Computed values

DFT (PBEsol) gives rhombohedral ordered Mg₀.₅Zn₀.₅O [R3̄m, rhombohedral] (+1% uniaxial deformation along [0001]) a total energy per atom referenced to zero strain of 0.751 meV per atom and a uniaxial stress σ (positive in tension) of 2.750 GPa. PET-OMat-S (machine-learned potential) predicts that monoclinic HgMnSSe [Cm, monoclinic] (+4.5% (001) biaxial strain, out-of-plane dimension fixed) (remark: doubtful) has a total energy per atom referenced to zero strain of 33.05 meV per atom and an average in-plane normal stress (+ tensile, − compressive) of 4.056 GPa. MACE-MPA-0 (machine-learned potential) gives BiSbO4 [Cmmm] (-1.6% biaxial strain in the (001) plane) a total energy per atom referenced to zero strain of 5.784 meV per atom and an average in-plane normal stress (+ tensile, − compressive) of -3.967 GPa. DFT (PBE) predicts that tetragonal Ca₂MgPbGe₂ [P4̄m2, tetragonal] (biaxially strained by +2.4% in the (110) plane) has a total energy per atom referenced to zero strain of 7.892 meV per atom and an average in-plane normal stress (+ tensile, − compressive) of 1.757 GPa. PET-OMAD-S+D3(BJ) (machine-learned potential) predicts that wurtzite indium monoantimonide (+3.6% (112̄0) biaxial strain, out-of-plane dimension fixed) has a total energy per atom referenced to zero strain of 26.23 meV per atom and an average in-plane normal stress (+ tensile, − compressive) of 3.273 GPa. Stillinger-Weber (force field) gives a freestanding sheet of ordered W₀.₅Mo₀.₅Se₂ (uniaxially strained by +0.75% along a shortest lattice vector) a total energy per atom referenced to zero strain of 0.614 meV per atom and a σ2D (uniaxial, tensile positive) of 0.844 N/m. PET-OMat-S (machine-learned potential) gives orthorhombic ordered Ga₀.₆Al₀.₄As₀.₂Sb₀.₈ [Imm2, orthorhombic] (shear strain of +4.5% between the [100] and [001] directions) a total energy per atom referenced to zero strain of 6.899 meV per atom and a stress in shear of 1.698 GPa. DFT (PBEsol) gives monoclinic GeSiN₂O [P2₁, monoclinic] (biaxially strained by +1.2% in the (001) plane) a total energy per atom referenced to zero strain of 2.827 meV per atom and an average in-plane normal stress (+ tensile, − compressive) of 2.993 GPa. GFN1-xTB (tight binding) gives tetragonal ordered Ga₀.₅Al₀.₅P [P4̄m2, tetragonal] (biaxially strained by +0.5% in the (001) plane) a total energy per atom referenced to zero strain of 0.357 meV per atom and an average in-plane normal stress (+ tensile, − compressive) of 0.516 GPa. DFT (PBE) gives trigonal PbSiC₂ [P3m1, trigonal] (-3% (0001) biaxial strain, out-of-plane dimension fixed) a total energy per atom referenced to zero strain of 29.91 meV per atom and an average in-plane normal stress (+ tensile, − compressive) of -11.81 GPa. DFT (PBE) predicts that a freestanding sheet of In₆Se₅S (+1% equibiaxial in-plane strain) has a total energy per atom referenced to zero strain of 1.346 meV per atom, a mean in-plane stress (σxx + σyy)/2 (negative in compression) of 0.617 N/m and a hole eff. mass (directional harmonic avg.) of 3.426 m_e. SevenNet-0 (machine-learned potential) gives LiCoPO4 [Pnma] (+3% uniaxial strain along [010]) a total energy per atom referenced to zero strain of 2.682 meV per atom and a uniaxial stress σ (positive in tension) of 2.753 GPa. PBE+D3(BJ) predicts that SbBr3 [C2/m] (-2.4% uniaxial strain along [100], other dimensions held) has a total energy per atom referenced to zero strain of 1.814 meV per atom and a uniaxial stress σ (positive in tension) of -0.655 GPa. Stillinger-Weber (force field) gives a freestanding sheet of ordered MoS₀.₅Se₁.₅ (+2.25% equibiaxial in-plane strain) a total energy per atom referenced to zero strain of 12.05 meV per atom and a mean in-plane stress (σxx + σyy)/2 (negative in compression) of 2.643 N/m. PET-OMat-S (machine-learned potential) predicts that rhombohedral Al₂NP [R3̄m, rhombohedral] (uniaxial strain ∥ [11̄00]: +1.5%, transverse dimensions constant) has a total energy per atom referenced to zero strain of 1.741 meV per atom and a uniaxial stress σ (positive in tension) of 2.828 GPa. PET-MAD-S 1.6 (machine-learned potential) gives monoclinic IrPtSi₂ [P2₁/m, monoclinic] (+1.5% (100) biaxial strain, out-of-plane dimension fixed) a total energy per atom referenced to zero strain of 7.715 meV per atom and an average in-plane normal stress (+ tensile, − compressive) of 5.428 GPa. MACE-MPA-0 (machine-learned potential) gives hexagonal CoAg₃ [P6̄m2, hexagonal] (+2% (0001) biaxial strain, out-of-plane dimension fixed) a total energy per atom referenced to zero strain of 9.427 meV per atom and an average in-plane normal stress (+ tensile, − compressive) of 4.299 GPa. DFT (PBEsol) gives a freestanding sheet of PbSnO₂ (uniaxially strained by +1.5% along a shortest lattice vector) a total energy per atom referenced to zero strain of -0.059 meV per atom and a σ2D (uniaxial, tensile positive) of -0.034 N/m. SevenNet-0 (machine-learned potential) gives Ti2CoPtSi2 [P21/m] (+1.2% uniaxial strain along [100]) a total energy per atom referenced to zero strain of 0.700 meV per atom and a uniaxial stress σ (positive in tension) of 1.231 GPa. PET-MAD-S 1.6 (machine-learned potential) gives cubic tungstia (+3% uniaxial deformation along [111]) a total energy per atom referenced to zero strain of 6.657 meV per atom and a uniaxial stress σ (positive in tension) of 5.407 GPa. GFN1-xTB (tight binding) gives trigonal Ge₅Si₇ [P3m1, trigonal] (-1% uniaxial deformation along [11̄00]) a total energy per atom referenced to zero strain of 0.829 meV per atom and a uniaxial stress σ (positive in tension) of -1.119 GPa. CHGNet 0.3.0 (machine-learned potential) predicts that trigonal Si₃Ge₂Sn [P3m1, trigonal] (+1% uniaxial deformation along [0001]) has a total energy per atom referenced to zero strain of 0.251 meV per atom and a uniaxial stress σ (positive in tension) of 0.409 GPa. Tersoff (force field) predicts that monoclinic GeSi₂ [Cm, monoclinic] (+2% uniaxial deformation along [010]) has a total energy per atom referenced to zero strain of 3.667 meV per atom and a uniaxial stress σ (positive in tension) of 2.848 GPa. MACE-MPA-0 (machine-learned potential) predicts that cubic FePtNi₆ [Fm3̄m, cubic] (uniaxial strain ∥ [111]: -4.5%, transverse dimensions constant) has a total energy per atom referenced to zero strain of 32.96 meV per atom and a uniaxial stress σ (positive in tension) of -21.21 GPa. r2SCAN meta-GGA gives orthorhombic PbSnTe₂ [Pmma, orthorhombic] (biaxially strained by -1% in the (001) plane) a total energy per atom referenced to zero strain of 1.341 meV per atom and an average in-plane normal stress (+ tensile, − compressive) of -0.638 GPa. DFT (PBE) gives orthorhombic W₂MoO₉ [Cmmm, orthorhombic] (uniaxial strain ∥ [001]: +3%, transverse dimensions constant) a total energy per atom referenced to zero strain of 20.01 meV per atom and a uniaxial stress σ (positive in tension) of 15.17 GPa. DFT (PBEsol) gives monoclinic ordered CuIn₀.₅Al₀.₅O₂ [P2/m, monoclinic] (-0.75% uniaxial deformation along [010]) a total energy per atom referenced to zero strain of 0.437 meV per atom and a uniaxial stress σ (positive in tension) of -1.341 GPa. SevenNet-l3i5 (machine-learned potential) predicts that rhombohedral Ga₂PBi [R3m, rhombohedral] (-2% uniaxial deformation along [0001]) has a total energy per atom referenced to zero strain of 2.103 meV per atom and a uniaxial stress σ (positive in tension) of -1.284 GPa. PET-OMat-S (machine-learned potential) gives cubic Laves phase Au₂Pb (biaxially strained by -2% in the (001) plane) a total energy per atom referenced to zero strain of 1.524 meV per atom and an average in-plane normal stress (+ tensile, − compressive) of -0.644 GPa. DFT-LDA gives trigonal Ge₃Br₂I₄ [P3̄m1, trigonal] (biaxially strained by +2% in the (0001) plane) a total energy per atom referenced to zero strain of 3.675 meV per atom and an average in-plane normal stress (+ tensile, − compressive) of 0.952 GPa. PET-OMAD-S (machine-learned potential) gives orthorhombic ordered In₀.₅Ga₀.₅Se [I222, orthorhombic] (biaxially strained by +1.2% in the (001) plane) a total energy per atom referenced to zero strain of 1.461 meV per atom and an average in-plane normal stress (+ tensile, − compressive) of 0.784 GPa. PBE+D3(BJ) gives rhombohedral ordered In₁.₅Ga₀.₅O₃ [R3, rhombohedral] (shear strain of +1.12% between the [0001] and [112̄0] directions) a total energy per atom referenced to zero strain of 0.291 meV per atom and a stress in shear of 0.673 GPa.